crystal; space group; system; lab value; functional; remark; surface energy [J/m²]
C54 TiGe2; Fddd; (100) surface, 3.7 Å film; -; PET-MAD-S 1.6 (machine-learned potential); -; 1.4
InCu3O2; R-3m; (0001) surface, 13.0 Å film; -; PBE+D3; doubtful: it includes the strain energy of another functional's geometry; 0.4
B1 YSb; -; (001)-oriented surface, 12.2 Å thick; -; PBEsol; -; 0.6
MgSiN₂; P3m1; (112̄0)-oriented surface, 7.7 Å thick; -; r2SCAN; -; 1.1
Ti₂InN₃ (titanium indium nitride); P3̄m1; (101̄0)-oriented surface, 5.3 Å thick; -; MACE-MPA-0 (machine-learned potential); -; 1.3
hcp Au; P63/mmc; (10-10) surface, 20.2 Å film; Au (Fm-3m): mean surface energy = 1.35 J/m² (solid-vapor interface); PBE; -; 0.7
MgO (magnesium oxide); Fm3̄m; (110)-oriented surface, 14.9 Å thick; MgO (Fm-3m): mean surface energy = 1.04 J/m² (powder, heat of solution); LDA; doubtful: it includes the strain energy of another functional's geometry; 2.6
L12 AuCu3; Pm-3m; (111) surface, 6.6 Å film; -; PBE+D3(BJ); doubtful: it includes the strain energy of another functional's geometry; 1.9
bcc Fe; -; (111)-oriented surface, 4.0 Å thick; Fe (Im-3m): mean surface energy = 2.1 J/m² (generally measured just below the melting point); PBE+rVV10L; doubtful: it includes the strain energy of another functional's geometry; 3.0
KNaTe (potassium sodium telluride); Pnma; (001)-oriented surface, 14.1 Å thick; -; PBE; -; 0.3
B20 RuGe; P213; (001) surface, 9.7 Å film; -; SevenNet-0 (machine-learned potential); -; 1.2
Ag; Fm-3m; (001) surface, 10.1 Å film; Ag (Fm-3m): mean surface energy = 1.14 J/m² (crystal-vapor); SCC-DFTB (tight binding); -; 1.2